| Crystal | System | Theory | Remark | Result |
|---|---|---|---|---|
| 2×1-reconstructed H-terminated diamond (001) | reaction SiH3(g) + H* → SiH4(g) (abstraction by a radical) at a surface C atom, 1.01 nm² cell | r2SCAN+rVV10 | this method missed its lab check on barriers | activation barrier relative to the adsorbed state 0.70 eV; saddle-point energy relative to the separated reactants 0.53 eV; reverse activation barrier measured from the adsorbed final state 0.17 eV; effective energy barrier including the desorption step (largest climb from any state to any later state) 0.76 eV |
| bare Ge(001)-2×1 surface | reaction Si2Cl6(g) → Si2Cl5* + Cl* (dissociative adsorption; the two halves go to facing atoms of two dimer rows) at whichever two nearby dimer atoms give the lowest path (bare Ge and bare Ge), 2.56 nm² cell | r2SCAN+rVV10 | this method missed its lab check on barriers | ΔE‡ (from the start of the path) 0.11 eV; saddle-point energy relative to the separated reactants -0.49 eV; activation energy of the reverse reaction 1.02 eV; overall reaction barrier, maximum energy rise from any state to a subsequent state 0.11 eV |
| Ru(101̄0) at a terrace loading of 4.4 F/nm² | etch step *RuF2 + *F → RuF3(g) (the Ru is an adatom, and takes F from the terrace), 0.92 nm² cell | r2SCAN+rVV10 | not checked against measurements; its electronic state is in doubt; r2SCAN+rVV10's magnetism here may be an artefact | kinetic barrier 0.10 eV; reverse reaction barrier with the products still adsorbed 0.08 eV |
| (0001) surface of β-Si₃N₄ covered with NH₂ (6.0 nm⁻²) and NH (6.0 nm⁻²) | reaction N-H* + Ta(NtBu)(NEt2)3 → N-Ta(NHtBu)(NEt2)3* (addition across a double bond), 1.50 nm² cell | r2SCAN+rVV10 | not checked against measurements | energy barrier relative to the adsorbed reactants 1.70 eV; relative energy of the TS (separated reactants = 0) 0.68 eV; activation barrier for the reverse reaction 0.39 eV; effective barrier (largest climb from any state to a later one along the reaction path) 1.70 eV |